DFT results

Within r2SCAN on HSE06 geometries, Mg on Ga's site next to a vacancy of P in zinc-blende GaP (F-43m) (charge -1, spin 1/2, about Cs symmetry, nucleus: Ga with 4 P at 2.35 to 2.36 Å, 3.95 Å from the atom with the most spin, mean of 2 alike) is found to have a local spin population from Voronoi analysis of 0.024 electrons.
Within r2SCAN on HSE06 geometries, Zr on Hf's site next to interstitial N in monoclinic HfO2 (P21/c) (charge +2, spin 1/2, about C1 symmetry, nucleus: Hf with 7 O at 2.03 to 2.26 Å and 1 N at 2.93 Å, 2.93 Å from the atom with the most spin) is found to have a local spin population from Voronoi analysis of 0.008 electrons.
Bi on Si's site next to S on Si's site in diamond cubic Si (Fd-3m) (charge 0, spin 1/2, about Cs symmetry, nucleus: Si with 1 S at 2.30 Å and 3 Si at 2.33 to 2.36 Å, 4.0 Å from the atom with the most spin) was studied in HSE06 (remark: probably depends on the cell's size), where its local spin population from Voronoi analysis equals 0.081 electrons, its l = 0 projected spin population in the atom's PAW sphere equals 0.002 electrons, its p contribution to the site's PAW-sphere spin magnetisation equals 0.025 electrons and its d contribution to the site's PAW-sphere spin magnetisation equals 0.001 electrons.
A Pt-on-Sn substitution in rutile tin dioxide (charge +1, spin 1/2, about D2h symmetry, nucleus: Sn with 6 O at 2.06 to 2.08 Å, 3.2 Å from the atom with the most spin, mean of 2 alike) was studied in PBEsol on HSE06 geometries, where its local spin population from Voronoi analysis equals -0.001 electrons.
Within PBEsol on HSE06 geometries, a Ge-on-P substitution in indium phosphide (charge 0, spin 1/2, about C1 symmetry, nucleus: P with 4 In at 2.55 to 2.58 Å, 4.13 Å from the atom with the most spin) (remark: sensitive to the k-mesh) is found to have a local spin population from Voronoi analysis of 0.038 electrons.
Within PBEsol on HSE06 geometries, an Ag-on-Hf substitution in HZO (No. 7) (polar orthorhombic phase, Hf and Zr in alternate (001) planes, charge +1, spin 1, about C1 symmetry, nucleus: Hf with 7 O at 2.03 to 2.24 Å, 2.24 Å from the atom with the most spin) (remark: a lower, rearranged state exists) is found to have a local spin population from Voronoi analysis of -0.005 electrons.
Within HSE06, Mn on Si's site in 3C-SiC (F-43m) (3C polytype, charge 0, spin 3/2, about Cs symmetry, nucleus: Si with 4 C at 1.85 to 1.89 Å, 3.13 Å from the atom with the most spin) is found to have a local spin population from Voronoi analysis of 0.023 electrons, a l = 0 projected spin population in the atom's PAW sphere of 0.004 electrons, a p contribution to the site's PAW-sphere spin magnetisation of 0.008 electrons and a d contribution to the site's PAW-sphere spin magnetisation of 0.003 electrons.
Pt on a lattice site in germanium (at the measured lattice, charge -1, spin 1/2, about Cs symmetry, nucleus: Ge with 4 Ge at 2.45 Å, 6.26 Å from the atom with the most spin, mean of 2 alike) was studied in r2SCAN on HSE06 geometries (remark: sensitive to the k-mesh), where its local spin population from Voronoi analysis equals 0.013 electrons.